DFT results

When tetragonal LaPt3Sb (No. 107) is calculated with GGA-PBEsol, the D(E) averaged from about 0.2 eV below to about 0.2 eV above EF is 0.505 states/eV per atom, the modulus of rigidity (Hill average) is 44.43 GPa, the VRH Young's modulus is 120.7 GPa, the elastic modulus C11 is 176.2 GPa, the elastic modulus C12 is 115.7 GPa and the elastic modulus C13 is 119.1 GPa.